Simulation summary

Formula; Space group; Method; Result
KLi4Ag3Cl12; #204; DFT-r2SCAN; "average Bader charge of K 0.88 e; average Bader charge of Li 0.91 e; average Bader charge of Ag 0.89 e; average Bader charge of Cl -0.60 e"
BiSb5; #9; r2SCAN+rVV10; "average Bader charge of Bi 0.20 e; average Bader charge of Sb -0.04 e"
Ba3Pd4Al7; C2/m; DFT-r2SCAN; "average Bader charge of Ba 1.18 e; average Bader charge of Pd -2.23 e; average Bader charge of Al 0.77 e"
Rb2HgPdI6; #139; r2SCAN+rVV10; "average Bader charge of Rb 0.88 e; average Bader charge of Hg 0.36 e; average Bader charge of Pd 0.19 e; average Bader charge of I -0.38 e"